Computed values

We ran N12 on trigonal C3 Ta1 Ti1 W1 (space group P3m1) and found that its D(E) averaged from about 0.2 eV below to about 0.2 eV above E_F is 0.352 states/eV per atom.

When CdHg2ZnS4 (space group Cm) is calculated with DFT-HSE06, the computed band gap is 1.33 eV.

Measurements on unstrained ZnMoO4 (wolframite, P2/c) find a band gap of 3.22 eV. When monoclinic zinc molybdate (ZnMoO4) (space group P2/c) (-1.5% equibiaxial strain in (100)) is calculated with DFT-HSE06, the computed minimum direct band gap is 3.815 eV, the strain energy is 3.719 meV per atom and the average of the two in-plane principal stresses (tension taken as positive) is -3.663 GPa.

We ran DFT-PBEsol on hexagonal Ga3 Ir2 Ti3 (space group P-62m) (remark: without LO-TO splitting) and found that its highest phonon wavenumber at q = 0 (without LO–TO splitting) is 313 1/cm.

We ran DFT-PBEsol on monoclinic Bi1 La1 Na2 S3 Te1 (space group Pm) and found that its ε_s is 24.6.

When unstrained BeTe (F-43m) is measured, the smallest direct gap is 4.2 eV. When cubic beryllium telluride (BeTe) (space group F-43m) (+2.4% equibiaxial strain in (110)) is calculated with HSE12s, the computed minimum direct band gap is 4.041 eV.

We ran DFT-PBEsol on orthorhombic Ga5 P3 Sb2 (space group Imm2) and found that its shear modulus (VRH average) is 42.20 GPa, its E_VRH is 104.9 GPa, its ν_VRH is 0.243, its empirical Vickers hardness estimate is 6.373 GPa and its longitudinal sound speed in the polycrystalline material is 5.029 km s⁻¹.

We ran DFT-HSE06 on CsCl-type LiPd (space group Pm-3m) (+2% biaxial strain in the (111) plane) and found that its D(E) averaged from about 0.2 eV below to about 0.2 eV above E_F is 0.165 states/eV per atom, its mean carrier speed at the Fermi energy is 13.79 10⁵ m/s, its strain energy is 4.025 meV per atom and its average of the two in-plane principal stresses (tension taken as positive) is 2.567 GPa.

We ran DFT-PBEsol on orthorhombic Mo1 Nb3 (space group Immm) and found that its volume per atom is 16.9 Å³ per atom.

We ran DFT-PBEsol on tetragonal As4 Ga5 N1 (space group I-4) and found that its B_0 is 83 GPa.

We ran r2SCAN+rVV10 on hexagonal Cr1 O2 Sn1 (space group P6_3/mmc) and found that its volume per atom is 13.1 Å³ per atom.

We ran DFT-HSE06 on orthorhombic Ge1 Si3 (space group Pmma) (+2% strain along [100], no Poisson relaxation) and found that its computed minimum direct band gap is 1.006 eV.

We ran DFT-r2SCAN on Nb2PtPd (space group P4/mmm) and found that its volume per atom is 16.1 Å³ per atom.

When Si4Sn3Ge (space group P1) is calculated with DFT-HSE06, the mean bond length at the Sn site for 4-fold coordination is 2.666 Å.

We ran r2SCAN+D3(BJ)-ATM on monoclinic potassium germyl (KGeH3) (space group P2_1/m) and found that its ε_s is 6.6.

We ran PBEsol+DMFT on monoclinic Hf2 N2 V1 Zr1 (space group Pm) (constrained to the Hf2TiVN2 lattice) and found that its long-time d-shell moment in the paramagnet (maximum over sites) is 0.224 μ_B, its max. d-shell μ_inst is 1.838 μ_B and its quasiparticle mass enhancement factor m*/m_b is 1.154.

When kesterite CZTSe (+1% equibiaxial strain in (100)) is calculated with DFT-r2SCAN, the lowest optical-branch frequency at the BZ center (negative for an imaginary mode) is 61.76 1/cm.

We ran HISS+SOC on tetragonal Ag4 Cl5 Na1 (space group I4/mmm) (+1.5% strain along [001], no Poisson relaxation) and found that its computed minimum direct band gap is 4.636 eV, its strain energy is 0.881 meV per atom and its uniaxial stress (tension positive) is 0.828 GPa.

We ran LAK on Al3NP2 (space group P-4m2) and found that its computed minimum direct band gap is 1.069 eV.

When monoclinic Al3 As3 Ga2 Sb2 (space group Cm) (+0.5% equibiaxial strain in (001)) is calculated with HISS, the computed band gap is 1.73 eV.

We ran DFT-PBEsol on Cs2Mg3Zr2S8 (space group P-1) and found that its θ_D from the mean sound velocity is 228.2 K.

We ran DFT-PBEsol on orthorhombic Co1 Ni4 (space group Immm) and found that its longitudinal sound speed in the polycrystalline material is 6.432 km s⁻¹, its polycrystalline transverse sound velocity is 3.516 km s⁻¹ and its θ_D from the mean sound velocity is 535.0 K.

We ran PET-OMat-S (machine-learned potential) on L21 ScCu2Al and found that its lowest optical-branch frequency at the BZ center (negative for an imaginary mode) is 119.0 1/cm.

Experimentally, unstrained O6 Sb1 Sc1 Sr2 (tetragonal) has a density of 5.49 g/cm³. We ran DFT-r2SCAN on tetragonal O6 Sb1 Sc1 Sr2 (space group I4/m) (+1.6% equibiaxial strain in (110)) and found that its c is 8.256 Å, its D_calc is 5.458 g/cm3, its mean nearest-neighbour (NN) spacing is 2.127 Å, its shortest Sc nearest-neighbour distance is 2.064 Å, its longest Sc–neighbour distance in the first coordination sphere is 2.124 Å and its strain perpendicular to the (110) plane is -0.909 %.